At the DFT (r2SCAN) level, monoclinic Si4Sr3Zn2 (C2/m) shows a nearest neighbours (Zn–Si) of 2.40 Å, a nearest neighbours (Sr–Zn) of 3.29 Å and a nearest neighbours (Sr–Si) of 3.31 Å.
According to DFT (r2SCAN), tetragonal NbPt12Sc3 (P4/mmm) has a field gradient Vzz (Nb) of -0.70 ×10²¹ V/m², a field gradient's asymmetry (Nb) of 0.00, a quadrupole coupling size (Nb) of 5.41 MHz and a highest NQR line (Nb) of 0.901 MHz.
According to DFT (r2SCAN), CaGa2SiO6 (C2/c) has a quadrupole coupling size (Ga) of 38.5 MHz, a highest NQR line (Ga) of 20.8 MHz, a field gradient Vzz (Si) of 1.26 ×10²¹ V/m² and a field gradient's asymmetry (Si) of 0.61.
At the DFT (r2SCAN) level, the 119Sn Mössbauer effect in monoclinic Ca2Sn2Zn (C2/m) shows a mean isomer shift against CaSnO3 or SnO2 of 1.90 mm/s.
According to r²SCAN shifted to the HSE06 gap, monoclinic AlCa2NbO6 (C2/m) has an onset of direct absorption at 1 per μm of 5.18 eV, a computed onset above band gap of 0.37 eV, an onset of direct absorption at 10 per μm of 5.42 eV, a direct absorption at 589 nm of 0.00 per μm and an efficiency of an ideal solar cell 0.5 μm thick by direct absorption of 0.0 %.
According to DFT (r2SCAN), BaSrZn2 (P4/mmm) has an energy of formation of -0.1 eV/atom.
At the r²SCAN+U level, triclinic Fe2MgO8P2 (P1) shows a volume of 11 Å³/atom.
According to GW (G0W0@r²SCAN), KPrTe4 (P4/nbm) (remark: 4f levels left out) has a computed band gap of 1.1 eV.
According to DFT (r2SCAN), triclinic Ba5Hf2N6 (P-1) has a mean Bader charge (Ba) of 1.34 e, a mean Bader charge (Hf) of 2.15 e and a mean Bader charge (N) of -1.83 e.
According to hybrid DFT (HSE06), Li3MnSiO4(CO3) (P21/m) has a computed least direct gap of 3.55 eV.
At the DFT (r2SCAN) level, tetragonal Al5CaIr (P4/mmm) shows an elastic constant (C11) of 204 GPa, an elastic constant (C12) of 28.5 GPa, an elastic constant (C13) of 52.1 GPa, an elastic constant (C33) of 160 GPa, an elastic constant (C44) of 80.9 GPa and an elastic constant (C66) of 46.5 GPa.
At the DFT (r2SCAN) level, ZrPd5Ga2 (I4/mmm) shows a permittivity at 633 nm (ε1) of 14 and a permittivity at 633 nm (ε2) of 24.
According to hybrid DFT (HSE06), orthorhombic La2Sn3Zn3 (Pmmm) has a computed band gap of 0.0 eV.
At the DFT (r2SCAN) level, Ti4Pd3Pt (Pmmm) shows a plasma frequency of 4.94 eV, a rms Fermi velocity of 3.64 ×10⁵ m/s, a resistivity times mean free path of 7.89 ×10⁻¹⁶ Ω m², a lowest plasma frequency of 4.47 eV, a highest plasma frequency of 5.35 eV and a resistivity times mean free path along best axis of 6.60 ×10⁻¹⁶ Ω m².
According to DFT (r2SCAN), rhombohedral EuF6Na3 (R-3) has a distance to the next valence band of its spin of 0.00 eV and a distance to the valence top of the other spin of 1.87 eV.
According to DFT (r2SCAN), Y8PtAg2 (C2/m) has a computed band gap of 0.0 eV.